Calculated properties

crystal	symmetry	theory	energy separation to the next conduction band at the CBM [eV]	minimum splitting between the top two valence bands near the VBM [eV]	minimum eigenvalue of the hole effective-mass tensor [mₑ]	hole effective mass in the heaviest direction [mₑ]	splitting between the spin-up and spin-down valence band maxima [eV]	splitting between the top two valence bands at the VBM [eV]
Ag2SnSe2S	Cmc21	r2SCAN+rVV10	1.22	0.02	1.20	2.33	0.00	0.23
Ti$_4$SrO$_9$	Pmmn, No. 59	r2SCAN	0.02	0.00	5.03	32.86	0.00	0.00
InMg$_2$AgS$_4$	Cm, No. 8	r2SCAN+rVV10	1.84	0.33	0.41	48.04	0.00	0.67
MoY$_2$Te$_3$O$_{12}$	Pnma, No. 62	r2SCAN+rVV10	0.02	0.00	1.46	13.67	0.00	0.04
In3Sb5O12	I-43m	r2SCAN	0.89	0.00	4.30	4.30	0.00	0.29
CdLi$_2$GeO$_4$	Pmn2$_1$, No. 31	r2SCAN+rVV10	2.83	0.00	1.20	11.39	0.00	0.00
CdMgBr$_4$	R-3m, No. 166	r2SCAN+rVV10	1.78	0.00	2.29	26.79	0.00	0.00
calcite LuBO3	R-3c	r2SCAN	1.43	0.39	1.34	2.34	0.00	0.79
Cd$_2$TeSe	P-4m2, No. 115	r2SCAN+rVV10	2.25	0.00	0.55	0.70	0.00	0.00
CaAs$_2$O$_6$	P-31m, No. 162	r2SCAN	1.74	0.01	3.76	8.31	0.00	0.21
Hg$_2$Mg$_3$Se$_5$	I-4m2, No. 119	r2SCAN+rVV10	2.13	0.00	0.59	20.51	0.00	0.00
perovskite HfCaO$_3$	-	r2SCAN	0.16	0.00	0.69	3.67	0.00	0.05